Calculations on splitting of Ru(PF3)5* into Ru(PF3)4* and PF3* on the (0001) face of ruthenium with preadsorbed iodine at 2.5 × 10¹⁴ cm⁻² (simulation cell of 1.59 nm² in the surface plane) with harmonic transition-state theory on RPBE//rev-vdW-DF2 (remark: the layer has a lower arrangement that the search missed; the search may have missed a lower arrangement of the layer; the saddle is mainly another motion than the bond's breaking; may be too fast, as any rise to the separated fragments isn't counted; a reactant or product has no intact minimum; further bonds break past the saddle) yield a log10 of the unblocked reaction probability per gas-surface encounter at 300 °C (no blocking by the layer) of -26.0. With harmonic transition-state theory on rev-vdW-DF2, we obtain for the elementary step SiF2* → SiF* + F* on O-covered Mo(110) with 10.7 preadsorbed O atoms per nm² (simulation cell of 1.12 nm² in the surface plane) (remark: this method missed its lab check on clean surfaces' barriers; the layer has a lower arrangement that the search missed; the layer rearranges into a higher form than its reference, and a lower one may exist; any barrier to entering the layer is left out) a log10 of the unblocked reaction probability per gas-surface encounter at 300 °C (no blocking by the layer) of 0.0. With harmonic transition-state theory on rev-vdW-DF2, we obtain for O2* → 2 O* on Cl-precovered Rh(111) (6.0 Cl/nm²) (simulation cell of 1.01 nm² in the surface plane) (remark: this method missed its lab check on clean surfaces' barriers; any barrier to entering the layer is left out) a log10 of the unblocked reaction probability per gas-surface encounter at 300 °C (no blocking by the layer) of 0.0. With harmonic transition-state theory on optB88-vdW//rev-vdW-DF2, we obtain for Al(CH2CHCH2)I2* dissociation into AlI2* and CH2CHCH2* on the Al/Co-terminated CoAl(110) surface (remark: the same calculation in rev-vdW-DF2 missed its lab check on barriers; only an estimate, as no saddle converged) a log10 γ at 300 °C, γ = reaction probability per gas-surface collision of 0.0. With harmonic transition-state theory on RPBE//rev-vdW-DF2, we obtain for the reaction SiH3Cl* → SiH2Cl* + H* on Si-terminated CoSi2(111) precovered with 5.4 SiCl per nm² (simulation cell of 1.12 nm² in the surface plane) (remark: any barrier to entering the layer is left out; DFT didn't follow the whole path) a log10 of the unblocked reaction probability per gas-surface encounter at 300 °C (no blocking by the layer) of -13.3. With harmonic transition-state theory on optB88-vdW//rev-vdW-DF2, we obtain for the reaction MoOCl4* → MoCl4* + O* on Si-terminated tetragonal MoSi2(112) precovered with 12.1 O per nm² (1.24 nm² cell) (remark: the same calculation in rev-vdW-DF2 missed its lab check on clean surfaces' barriers; the layer has a lower arrangement that the search missed; the barrier may be too high, as the path starts above the reactants' lowest state; the surface itself rearranges; may include a further rebuilding of the surface; may be too fast, as any rise to the separated fragments isn't counted) a log10 of the unblocked reaction probability per gas-surface encounter at 300 °C (no blocking by the layer) of -8.7. Calculations on the reaction CH3CH2OH* → CH3CH2O* + H* on Ir(111) precovered with 11.6 F per nm² (1.03 nm² cell) with harmonic transition-state theory on optB88-vdW//rev-vdW-DF2 (remark: the same calculation in rev-vdW-DF2 missed its lab check on clean surfaces' barriers; any barrier to entering the layer is left out) yield a log10 of the unblocked reaction probability per gas-surface encounter at 300 °C (no blocking by the layer) of 0.0. With harmonic transition-state theory on rev-vdW-DF2, we obtain for the reaction Cu(hfac)2* → Cu(CF3C(O)CC(CF3)O)(hfac)* + H* on Al-terminated θ-CuAl2(001) precovered with 3.8 CH3 per nm² (1.83 nm² cell, hfac: hexafluoroacetylacetonate) (remark: this method missed its lab check on clean surfaces' barriers; the surface itself rearranges; the search may have missed a lower arrangement of the layer; may be too fast, as any rise to the separated fragments isn't counted) a log10 of the unblocked reaction probability per gas-surface encounter at 300 °C (no blocking by the layer) of 0.0.